Computed values

AgCuZnGeTe4 (I-4), (110) surface by r²SCAN+rVV10 (remark: perhaps lowered by a distortion) => surface energy 0.5 J/m²
Mn3Ir (P6_3/mmc), (20-21) surface by r2SCAN => surface energy 1.9 J/m²
NbMoFeRu3ZnSn (P4/nmm), (100) surface by PBEsol => surface energy 2.2 J/m²
Ca3TbAlTi3O12 (R3), (10-14) surface by r2SCAN => surface energy 1.0 J/m²